Computed values

## SiO₂ on Si₀.₇₅Ge₀.₂₅(001) coherently strained to Si, Si dangling bond (backed by two Si and one Ge, a model of the Pb1 centre) near the interface, 1.0 Å into the Si0.75Ge0.25 from interface 1, total charge 0, reaction: Si• + H2S → Si-SH + H
HSE06 results
remark: one path at one site in one model; the bonds that change differ from those named; an end point may not be fully relaxed; not checked against measurements
initial-state energy relative to the isolated neutral dangling bond and gas-phase H₂S: 0.35 eV
relative energy of the transition state (zero: separated neutral dangling bond and H₂S gas molecule): 1.98 eV
final-state energy, E_FS, with the bare neutral dangling bond and H₂S in the gas phase as the energy zero: 1.83 eV